DFT results

At the scalar-relativistic r2SCAN level, the Ti + Re system (two neutral atoms in free space) (sign convention: + for a positive Re end, state: lowest found) shows an electric dipole moment at an internuclear distance of 0.3 Å of -0.48 D, an electric dipole moment at an internuclear distance of 0.35 Å of 0.51 D, an electric dipole moment at an internuclear distance of 0.4 Å of 1.22 D, an electric dipole moment at an internuclear distance of 0.45 Å of -1.62 D, an electric dipole moment at an internuclear distance of 0.5 Å of 3.08 D and an electric dipole moment at an internuclear distance of 0.6 Å of -1.00 D.